Calculated properties

We ran r2SCAN on Cl substituting for Si at the Σ9 (221)[1-10] symmetric tilt grain boundary in fluorite CoSi2 (areal solute density 1/1.27 nm⁻²) (remark: not checked against measurements) and found that its Rice-Wang strengthening energy per solute atom (positive = strengthening, negative = embrittling), solute in its most stable site on either fracture surface is -2.71 eV, its change in ideal work of separation per area, solute in its most stable free-surface site on either side is -0.34 J m-2 and its free surface segregation energy E_seg (bulk CoSi2 substitutional reference, solute in its lowest-energy site on either fracture surface, exothermic negative) is -3.82 eV. When tetragonal (P42/nmc) HfO2 with Gd on 6.25% of the cation sites and compensating vacancies on 1.56% of the O sites (clamped to the polar phase's (001) plane at 0% biaxial strain, in its own lowest orientation, one quasi-random Hf30Gd2O63 cell) is calculated with r2SCAN+rVV10 (remark: not checked against measurements; the tetragonal cell is distorted, and is tetragonal only on average), the mean high-frequency relative permittivity is 4.67. When SrPdIn2 [Cmcm] (r²SCAN geometry, a < c < b setting) is calculated with PBEsol, the product of bulk resistivity and electron mean free path for current along a, with constant mean free path is 19.3 ×10⁻¹⁶ Ω m², the (ρ₀λ)_b, constant mean free path is 19.5 ×10⁻¹⁶ Ω m², the resistivity–mean free path product for transport along c, constant-λ approximation is 14.5 ×10⁻¹⁶ Ω m² and the resistivity times electron mean free path (same λ for all states, from the directional mean of the conductivity) is 17.4 ×10⁻¹⁶ Ω m². We ran transition-state theory on rev-vdW-DF2//r2SCAN+rVV10 on the reaction FC6H4NH2 → C6H5FN* + H* (by C-H scission) on bare tungsten(110) (cell footprint 1.13 nm², gas pressure set to 10 Pa) (remark: this method missed its lab check on sticking probabilities; assumes that the H is carried off; with estimated vibrations) and found that its log10(net TOF / s⁻¹) at 150 °C, without competing reactions is 4.2, its log10(net TOF / s⁻¹) at 250 °C, without competing reactions is 4.3, its log10(net TOF / s⁻¹) at 350 °C, without competing reactions is 4.3 and its log10(net TOF / s⁻¹) at 450 °C, without competing reactions is 4.3.